Calculations on intermetallic Ba8CuGa2 (110) (space group C2/m, No. 12) (10.8 Å thick film) with PBEsol yield a density of states within about 0.2 eV of the Fermi level of 1.235 states/eV per atom.
With TASK, we obtain for the (100) surface of SrIr2In2 (space group P4/nmm) (4.5 Å film) a density of states within about 0.2 eV of the Fermi level of 0.442 states/eV per atom.
With r2SCAN+rVV10, we obtain for intermetallic Sr6Pt2Au (space group P-31m, No. 162) a density of states within about 0.2 eV of the Fermi level of 0.472 states/eV per atom.
Calculations on the (100) surface of HfNb4N5 (hafnium niobium nitride) (space group I4/m, No. 87) (14.1 Å thick film) with HSE06 yield a density of states within about 0.2 eV of the Fermi level of 0.216 states/eV per atom.
With LDA, we obtain for the (10-10) surface of CoPt2Ni3 (space group P-3m1) (6.8 Å film) a density of states within about 0.2 eV of the Fermi level of 1.610 states/eV per atom, a spin polarisation near the Fermi level of -68.02 % and a largest spin moment on one atom of 1.939 μB.
With r2SCAN, we obtain for intermetallic Zr4AuIn3 (110) (space group P4/mmm, No. 123) (4.4 Å thick film) a density of states within about 0.2 eV of the Fermi level of 1.694 states/eV per atom.
With PBEsol, we obtain for intermetallic CoPdNi (100) (space group C2/m, No. 12) (5.3 Å thick film) a density of states within about 0.2 eV of the Fermi level of 1.140 states/eV per atom, a spin polarisation near the Fermi level of -69.30 % and a largest spin moment on one atom of 1.893 μB.
With LDA, we obtain for the (010) surface of Cu2NiO3 (copper nickel oxide) (space group Pmmn, No. 59) (4.7 Å thick film) (remark: not the ground state) a density of states within about 0.2 eV of the Fermi level of 0.886 states/eV per atom and a spin polarisation near the Fermi level of 6.34 %.
Calculations on the (10-10) surface of ScPd6Sn2 (space group P-62m) (12.9 Å film) with r2SCAN+SOC yield a density of states within about 0.2 eV of the Fermi level of 0.368 states/eV per atom.
With r2SCAN, we obtain for intermetallic Zr2Ni2Sn (100) (space group P42/mnm, No. 136) (14.0 Å thick film) a density of states within about 0.2 eV of the Fermi level of 0.642 states/eV per atom.
With PBEsol, we obtain for the (101) surface of Hf2NiZnN (hafnium nickel zinc nitride) (space group P4/nmm, No. 129) (13.0 Å thick film) a density of states within about 0.2 eV of the Fermi level of 0.540 states/eV per atom.
With HSE06, we obtain for a (100) surface slab of intermetallic Ta2WMo6 (roughly 12 angstroms thick, using the ordered phase's crystallographic axes, outermost molybdenum atoms replaced by cobalt) a density of states within about 0.2 eV of the Fermi level of 0.387 states/eV per atom.